Calculated properties

We ran r²SCAN + SOC on NbAg3I2F6 (space group #12) and found that its spin splitting of the valence band is 0.00 meV, its valence-band spin-splitting constant is 0.00 eV Å, its magnitude of the conduction-band spin splitting is 0.00 meV and its conduction-band spin-splitting coefficient α is 0.00 eV Å.
When FeIrGa (space group P-62m) is calculated with r2SCAN, the reflectance (λ = 450 nm) is 56 %, the reflectance (λ = 550 nm) is 54 %, the reflectance (λ = 633 nm) is 57 % and the reflectance (λ = 650 nm) is 57 %.
When AlPdSc2 (space group #123) is calculated with r2SCAN, the L* is 75, the redness (a*) is -2, the CIELAB b* (+ yellow, − blue) is 6 and the C* (CIELAB color) is 7.
We ran r2SCAN on Al3FeY (space group #62) and found that its average QTAIM atomic volume of Y is 17.1 Å^3, its average QTAIM atomic volume of Fe is 28.3 Å^3 and its average QTAIM atomic volume of Al is 14.7 Å^3.
We ran r2SCAN on Zr7Am2O16 (space group #148) and found that its formation enthalpy is -3.62 eV per atom.
When In2Sc4O9 (space group #165) is calculated with r2SCAN, the in-plane electron effective mass m*ab is 0.53 m0 and the electron effective mass along c is 0.55 m0.
We ran HSE06 on C14H24O2 (space group #4) and found that its computed Eg^dir is 5.56 eV and its computed SOC-corrected band gap is 5.53 eV.
We ran r2SCAN on CaScCu2Ge2 (space group P-3m1) and found that its formation enthalpy is -0.61 eV per atom.
We ran r2SCAN on SrLaNi2Sn4 (space group Amm2) (remark: metallic, and in good metals electrons carry most of the heat) and found that its Pugh's ductility index (B/G) is 1.98, its longitudinal speed of sound is 4.14 km/s, its shear sound velocity is 2.27 km/s, its average acoustic velocity is 2.53 km/s, its Debye temperature θD is 262 K and its lower limit of lattice thermal conductivity is 0.58 W/(m K).
When In3Hf5B (space group #193) is calculated with r2SCAN, the bare intraband plasma frequency ħω_p is 2.91 eV, the unscreened plasma energy (minimum over polarisation directions) is 1.49 eV, the lowest plasmon excitation energy is 14.46 eV, the quasi-static Q_LSPR (−ε1/ε2) at 633 nm is 0.01, the solar absorptance of an opaque sample is 45 % and the visible transmittance T_vis at a film thickness of 10 nm is 26 %.
When Bi2SnIn (space group #225) is calculated with r²SCAN+rVV10, the In–Bi nearest-neighbor distance is 3.34 angstrom and the Sn–Bi nearest-neighbor distance is 3.34 angstrom.
When ScCuTe2 (space group #113) is calculated with r²SCAN+rVV10, the computed Eg^dir is 0.56 eV and the computed SOC-corrected band gap is 0.30 eV.
We ran r2SCAN on Ti3PtN2 (space group #194) and found that its plasma energy ħω_p is 3.92 eV, its root-mean-square Fermi velocity is 4.11 ×10⁵ m/s, its ρλ is 14.1 ×10⁻¹⁶ Ω m², its minimum plasma frequency is 3.39 eV, its maximum plasma energy ħω_p is 4.16 eV and its ρλ product along the best axis is 12.2 ×10⁻¹⁶ Ω m².
We ran r²SCAN+rVV10 on C18H20CuN2O10S2 (space group #2) and found that its average QTAIM atomic volume of N is 12.2 Å^3, its average QTAIM atomic volume of H is 5.5 Å^3, its average QTAIM atomic volume of Cu is 11.4 Å^3, its average QTAIM atomic volume of C is 8.9 Å^3, its average QTAIM atomic volume of O is 16.6 Å^3 and its average QTAIM atomic volume of S is 16.6 Å^3.
We ran r2SCAN on BaSn2F6 (space group C2/c) and found that its average QTAIM atomic volume of Ba is 24.8 Å^3, its average QTAIM atomic volume of Sn is 22.0 Å^3 and its average QTAIM atomic volume of F is 14.5 Å^3.
We ran r²SCAN+rVV10 on K4H3Br (space group #164) and found that its ΔE_hull is 54 meV atom⁻¹, its atomisation energy per atom is 2.20 eV per atom and its volumetric mass density is 1.95 g/cm^3.
When Ru2MgO8 (space group #1) is calculated with r²SCAN+rVV10, the Pugh's ductility index (B/G) is 2.32, the longitudinal speed of sound is 2.70 km/s, the shear sound velocity is 1.41 km/s, the average acoustic velocity is 1.58 km/s, the Debye temperature θD is 186 K and the lower limit of lattice thermal conductivity is 0.48 W/(m K).
When Cs3Se2O8 (space group #5) is calculated with r2SCAN, the magnetisation μ0M is 0.043 T.
When ZrTiFe4 (space group F-43m) is calculated with r2SCAN, the modulus of rigidity (G) is 85.7 GPa, the modulus of elasticity is 214 GPa, the Poisson's ratio ν is 0.25, the volumetric mass density is 7.11 g/cm^3, the bulk modulus of elasticity is 142 GPa and the Ranganathan–Ostoja-Starzewski anisotropy index is 0.14.
We ran r2SCAN on Al3Ga4AuCa2 (space group #115) and found that its average Bader charge of Ca is 1.39 e, its average Bader charge of Au is -1.24 e, its average Bader charge of Ga is -1.20 e and its average Bader charge of Al is 1.08 e.
When Sn2AlZnAs4 (space group #121) is calculated with r²SCAN+rVV10, the formation enthalpy is -0.21 eV per atom.
When Ti9O2N4 (space group #165) is calculated with r2SCAN, the bulk modulus K is 231 GPa.
When C7H14BiNO2S2 (space group #4) is calculated with r²SCAN+rVV10, the Bi 6p PDOS per atom integrated over occupied states is 1.9, the occupied Bi 6p band center relative to the valence band maximum is -3.00 eV, the C 2p PDOS per atom integrated over occupied states is 2.9, the occupied C 2p band center relative to the valence band maximum is -5.38 eV, the O 2p PDOS per atom integrated over occupied states is 4.7 and the occupied O 2p band center relative to the valence band maximum is -3.64 eV.
When Rh2Ba6AsBr3 (space group #12) is calculated with HSE06, the computed Eg^dir is 1.23 eV and the computed SOC-corrected band gap is 1.23 eV.
When Ag2BaBSe4 (space group #121) is calculated with r2SCAN, the ε2 at 0.5 eV excluding the intraband (Drude) term is 17, the ε2 at 0.75 eV excluding the intraband (Drude) term is 14, the ε2 at 1 eV excluding the intraband (Drude) term is 6.0, the ε2 at 1.25 eV excluding the intraband (Drude) term is 3.2, the ε2 at 1.5 eV excluding the intraband (Drude) term is 3.0 and the ε2 at 2 eV excluding the intraband (Drude) term is 1.0.
When CuTlAsSe3 (space group #11) is calculated with r²SCAN+rVV10, the maximum ρλ over the transport axes is 155 ×10⁻¹⁶ Ω m².
We ran r2SCAN on AlNbTiC (space group #186) and found that its average Bader charge of Ti is 1.45 e, its average Bader charge of Nb is 1.05 e, its average Bader charge of Al is -0.56 e and its average Bader charge of C is -1.94 e.
We ran r2SCAN on CuIr2Ni (space group #12) and found that its formation enthalpy is 0.05 eV per atom.
When Ti2CaSrN4 (space group #99) is calculated with r²SCAN shifted to the HSE06 gap, the refractive index at 589 nm (E ⊥ c) is 3.00 and the index of refraction for c-polarized light (589 nm) is 2.83.
When C22H30O4S2Si2 (space group #2) is calculated with r²SCAN+rVV10, the formation enthalpy is -0.14 eV per atom.
We ran r²SCAN+U on Mo12Zn11CuO48 (space group #1) and found that its Mo–O nearest-neighbor distance is 1.72 angstrom, its Cu–O nearest-neighbor distance is 1.91 angstrom and its Zn–O nearest-neighbor distance is 1.93 angstrom.
We ran r2SCAN on RuCaP (space group #129) and found that its maximum ρλ over the transport axes is 16.3 ×10⁻¹⁶ Ω m².